{"compound": "YAg2", "space_group": "I4/mmm", "method": "LAK", "volume [Å³/atom]": 23.0}